Calculated properties

the reaction Cu(C2H5)* → Cu(C2H4)* + H* on Al-terminated θ-CuAl2(001) by harmonic transition-state theory on RPBE//rev-vdW-DF2 (remark: the barrier may be too low, as DFT didn't follow the whole path) -> log10 of the forward rate coefficient in s⁻¹ at 200 °C 3.2, log10 of the forward rate coefficient in s⁻¹ at 300 °C 4.8, log10 of the forward rate coefficient in s⁻¹ at 400 °C 5.9, log10 of the backward rate constant in site⁻¹ s⁻¹ at 300 °C and unit coverages 7.2
wurtzite AlN with La on 16.7% of the cation sites, (0001) film at +3% biaxial strain, one quasi-random Al40La8N48 cell by r²SCAN+rVV10 (remark: this method missed its lab check) -> ε_∞ perpendicular to c 5.18, high-frequency dielectric constant parallel to the c axis 5.23
aqueous [Ru(C6H6O7)(H2O)4]⁺, octahedral, doublet, ligand bound by 1 alcohol O and 1 carboxyl O, protonated at carboxyl O ×2; ligand, in any protonation state: citrate by B3LYP-D4/C-PCM with no outer waters -> bond length from Ru to the ligand's alcohol O 1.915 Å, Ru–O coordination distance for the bound carboxyl group 2.042 Å, d_min(Ru–OH2) 2.052 Å, longest Ru–O(aqua) distance 2.140 Å
surface reaction Ti(NH3)F(ads) → Ti(NH2)(HF)(ads) on TiN(100) with N/Ti termination by harmonic transition-state theory on RPBE//rev-vdW-DF2 (remark: only an estimate, as no saddle converged; a reactant or product has no intact minimum) -> log10 of the forward rate coefficient in s⁻¹ at 200 °C -3.4, log10 of the forward rate coefficient in s⁻¹ at 300 °C -0.4, log10 of the forward rate coefficient in s⁻¹ at 400 °C 1.7
Al-doped antipolar orthorhombic Pbca ZrO2 with 18.8% Al on the cation sites and 4.69% charge-compensating O vacancies on the O sites, fully relaxed Zr26Al6O61 supercell, one special quasi-random structure by r²SCAN+rVV10 -> CN_eff(Al) 5.0, mean bond length of aluminum atoms 1.888 Å, CN_eff(Zr) 6.5, mean bond length of zirconium atoms 2.136 Å, CN_eff(O) 3.1, mean bond length of oxygen atoms 2.072 Å
a single N adatom on Al(111) by r²SCAN+rVV10 (remark: this method missed its lab check on barriers) -> E_a for hopping along the fast-diffusion direction 0.816 eV
dissociation of adsorbed SiH3SiH2 into adsorbed SiH3 and SiH2 on Si-terminated hexagonal MoSi2(10-11) by harmonic transition-state theory on optB88-vdW//rev-vdW-DF2 (remark: the same calculation in rev-vdW-DF2 missed its lab check on barriers; a bond is so stretched that an adsorbate may be little more than its pieces; further bonds break past the saddle) -> log10 of the forward rate coefficient in s⁻¹ at 200 °C 10.5, log10 of the forward rate coefficient in s⁻¹ at 300 °C 11.1, log10 of the forward rate coefficient in s⁻¹ at 400 °C 11.6
dried amorphous SiO2 with strained, exposed Si sites, 1.4 free OH/nm² and adsorbed O2, molecular adsorption, coverage 0.69 nm⁻² by r²SCAN+rVV10 (remark: one small patch, and a learned potential made the glass; the surface is metastable, as it has a lower form) -> min. nonbonded d(O···O), adsorbate-surface 2.91 Å, largest O-O bond length change, adsorbed minus free molecule 0.001 Å
amorphous 1:1:2 indium-gallium-zinc oxide, In atom (neighbours O at 2.07, 2.07 and 2.12 Å; nearest metal Zn at 2.99 Å; 3.38 Å from the defect) with the most spin in its sphere at an O vacancy holding one H (charge 0; as H on metal; the missing O was bonded to 3 In and 1 Zn; nearest metals Zn at 1.9 Å, In at 2.2 Å, In at 2.8 Å, In at 3.4 Å and Zn at 3.8 Å) by r²SCAN (remark: not checked against measurements; a learned potential made the glass; this method's Ga and In couplings were 30 to 70% too small in two measured radicals; the isotropic part lacks core polarization; this form is never the stable one in HSE06) -> a_iso(¹¹⁵In) 3805 MHz, smallest-magnitude principal value of the ¹¹⁵In hyperfine tensor 3716 MHz, principal value of A(¹¹⁵In) with the second-largest magnitude 3718 MHz, ¹¹⁵In HFCC (largest-magnitude principal component) 3980 MHz
gas-phase reaction Zr(OMe)4(PH3) → Zr(OMe)4 + PH3 by PBE0-D3(BJ) (remark: not checked against measurements) -> enthalpy of bond dissociation at 298 K 13.6 kJ mol⁻¹, reaction entropy at a temperature of 298 K and a pressure of 1 bar 108 J/(mol K)
gas-phase electron-impact dissociative ionization In(NCO)2 + e⁻ → NCO⁺ + In(NCO) + 2e⁻ by PBE0-D3(BJ)//ωB97X-D3(BJ) (remark: not checked against measurements) -> thermochemical threshold at 0 K 13.49 eV
MFM capacitor at 0 V (ferroelectric: Pca21 ZrO2 (111), both electrodes: Al (111)), 6 cation planes thick, fcc Al strained to fit the film, abrupt single-domain model, polarization counted from cubic fluorite, planes counted from the interface that the polarization points away from by r²SCAN+rVV10 (remark: not checked against measurements) -> cation ⟨q_Bader⟩ in cation layer 1 2.61 e, cation ⟨q_Bader⟩ in cation layer 2 2.68 e, cation ⟨q_Bader⟩ in cation layer 3 2.68 e, cation ⟨q_Bader⟩ in cation layer 4 2.68 e, cation ⟨q_Bader⟩ in cation layer 5 2.68 e, cation ⟨q_Bader⟩ in cation layer 6 2.47 e
rutile TiO2, (001) film at -1% biaxial strain, space group P42/mnm by r²SCAN+rVV10 (remark: not checked against measurements) -> deformation energy vs. the unstressed lattice 7.6 meV per formula unit, average in-plane stress (tensile positive) -4.1 GPa
gaseous Cu(OAc)2 by PBE0-D3(BJ) -> Cu-O bond length (central atom to ligand) 1.962 Å, IAO charge on the central Cu 1.23 e, net atomic charge of the central copper atom by Bader partitioning 1.21 e
(O2)_i in a-InGaZnO4, void-adjacent site where it sits as triplet O2 in charge state 0, neither O bonded to a metal by HSE06 (relaxed in HSE06) (remark: a learned potential made the glass; not checked against measurements, and a related check on crystals missed; one site in one model) -> (0/2-) defect level below the bottom of the conduction band 0.62 eV, (0/-) defect level below the bottom of the conduction band 1.08 eV, (-/2-) defect level below the bottom of the conduction band 0.16 eV
adsorbate-free Mo (110) facet, surface Mo atom (bonded to 10 Mo, and to 2 C and Mo of the adsorbate; 0.2 Å above the adsorbate-free surface's top heavy atom; one of 2 alike) beside intact adsorbed Mo(C6H6)2, adsorption density 0.89 nm⁻² by r²SCAN ΔSCF on r²SCAN+rVV10 geometries (remark: its lab check passed, but had no case like this; partly dissociated, with a bond stretched by over 18%; at best metastable, as a reacted form is lower) -> Mo 3d5/2 XPS peak position on a Fermi-referenced binding-energy scale calibrated with one measured line 227.86 eV, XPS chemical shift of Mo 3d5/2 from the substrate component -0.04 eV, initial-state part of BE(Mo 3d5/2) − BE(substrate Mo 3d5/2) 0.12 eV, Mo 3d5/2 final-state shift vs. the substrate line -0.16 eV
bare Ru(0001), reaction MoO2Cl2 → MoO2Cl2* (between the inhibitors) at a full inhibitor layer of (dimethylamino)trimethylsilane (bound by SiMe3(NMe2) → SiC5H14N* + ½ H2; 1.9 per nm²), 1.57 nm² cell, gas at 10 Pa by transition-state theory on r²SCAN+rVV10 (remark: not checked against measurements; a lower path may exist; from a constrained structure, not a true saddle; the inhibitors move aside, over an unknown barrier; the top may be a constrained point on the way into the layer; with estimated vibrations) -> log10 of the attempt frequency for reaction from the adsorbed state in s⁻¹ at 400 °C 13.1, log10(k/s⁻¹) from the adsorbed state at 400 °C 8.3
clean h-La2O3(0001) surface, surface O atom (bonded to 3 La; level with the surface's top heavy atom; one of 9 alike) by r²SCAN ΔSCF on r²SCAN+rVV10 geometries (remark: its lab check passed, but had no case like this; a little less sure, as it converged slowly) -> E_B(O 1s) (E_vac = 0, calibrated to one experimental line) 533.11 eV
non-crystalline Ga2O3, O atom (neighbours Ga at 1.84 Å (which has 4 O), Ga at 1.90 Å (5 O), Ga at 1.91 Å (3 O); 3.06 Å from the defect) at an O vacancy (charge 0; the missing O was bonded to 3 Ga; nearest metals Ga at 1.5 Å, Ga at 1.7 Å, Ga at 2.2 Å, Ga at 3.3 Å and Ga at 3.5 Å) by LAK with a full core hole on r²SCAN geometries (remark: such values missed their lab check; a learned potential made the glass) -> E_onset(with defect) − E_onset(without defect) for the same atom's O K-edge absorption -0.53 eV, ΔE_centroid (O K-edge XAS, relative to the same atom without the defect) 0.10 eV
Si, Sc interstitial (Sc_i), charge +2, spin 1/2, about C3v symmetry, nucleus: Sc with 10 Si at 2.49 to 2.83 Å, part of the defect and with the most spin by r²SCAN on HSE06 geometries (remark: transition-metal guests' couplings missed their lab check; the orbital term is left out, and may be large) -> isotropic component of the ⁴⁵Sc hyperfine interaction 14.1 MHz, (A_∥ − a_iso)/2 for the ⁴⁵Sc nucleus 10.5 MHz
an isolated pair of neutral H and Fe atoms, lowest electronic state found, relative to the separate atoms by scalar-relativistic MP2 (remark: not checked against measurements) -> pair potential V(r) at r = 0.05 Å 5223.8 eV, pair potential V(r) at r = 0.07 Å 3308.7 eV, pair potential V(r) at r = 0.1 Å 1960.5 eV, pair potential V(r) at r = 0.125 Å 1384.4 eV, pair potential V(r) at r = 0.15 Å 1028.2 eV, pair potential V(r) at r = 0.2 Å 618.0 eV
amorphous HfO2 between TiN(001) electrodes with 5.2 more O per nm², N atom (bonded to 6 Ti at 2.08 to 2.33 Å; 3.0 Å from the defect's centre; 2.1 Å into the electrode from the electrode's outer plane) at O on N's site (4.3 Å into the electrode from the electrode's outer plane) in a stack by r²SCAN ΔSCF (remark: atoms' shifts narrowly missed their lab check; one small model of the interface; the stack has a lower, rebuilt form) -> E_B(N 1s, with defect) − E_B(N 1s, same atom without defect) 0.10 eV
Fe [Im-3m], [111] tensile deformation with full transverse and shear relaxation by PBEsol -> smallest Christoffel matrix eigenvalue ρv² over all directions at 15% tensile strain 26.5 GPa, smallest Christoffel matrix eigenvalue ρv² over all directions at 22.5% tensile strain 3.1 GPa
gaseous ReO3⁺, singlet, cation of: rhenium trioxide by ωB97X-D3(BJ) -> Re Hirshfeld charge 1.35 e, Hirshfeld charge per O atom -0.12 e